(0001)-oriented α-Al2O3 with its surface hydroxylated to 15.3 bridging OH per nm², C atom (in C5H5Ni; bonded to H, 2 C and Ni; one of 5 alike) of the adsorbed product of the step O-H* + NiCp2 → O-Ni(C5H5)* + CpH, coverage 0.73 × 10¹⁴ cm⁻²
functional: r²SCAN on r²SCAN+rVV10 geometries
remark: the product may have lower forms
Bader atomic charge q(C) in the electronic ground state: -0.15 e
net Bader charge of the core-ionized carbon atom, core-hole charge included: -1.25 e
adsorbate Bader electron gain in the core-hole state (overstates charge transfer): 0.20
difference between the highest and lowest initial-state C 1s shifts of like atoms: 0.17 eV

hydroxylated hexagonal La2O3(0001), with 10.0 OH per nm², C atom (in C4H10Al; bonded to 2 H, C and Al; one of 2 alike) of the adsorbed product of the step O-H* + AlEt3 → O-AlEt2* + C2H6, coverage 0.83 per nm²
functional: r²SCAN on r²SCAN+rVV10 geometries
remark: one of several forms of this termination; the surface is metastable, as it has a lower form; the product may have lower forms
Bader atomic charge q(C) in the electronic ground state: -0.62 e
difference between the highest and lowest initial-state C 1s shifts of like atoms: 0.17 eV

hydroxylated monoclinic ZrO2(-111) surface (4.5 bridging OH/nm²), C atom (bonded to 3 F and C) of intact adsorbed CF3COOH, coverage 0.75 × 10¹⁴ cm⁻²
functional: r²SCAN on r²SCAN+rVV10 geometries
remark: at best metastable, as a reacted form is lower; a bond of the surface opens
Bader atomic charge q(C) in the electronic ground state: 1.83 e
net Bader charge of the core-ionized carbon atom, core-hole charge included: 0.92 e
adsorbate Bader electron gain in the core-hole state (overstates charge transfer): 0.22

Mo(110), with half a layer of O in threefold hollows (2×1), C atom (in C3H8N; bonded to 3 H and N) of reacted Hf(NEtMe)4 (split into C9H24HfN3 (on Mo and O) and C3H8N (on Mo)), coverage 0.55 per nm²
functional: r²SCAN on r²SCAN+rVV10 geometries
remark: other products may be lower
Bader atomic charge q(C) in the electronic ground state: 0.34 e
net Bader charge of the core-ionized carbon atom, core-hole charge included: -0.79 e
adsorbate Bader electron gain in the core-hole state (overstates charge transfer): 0.50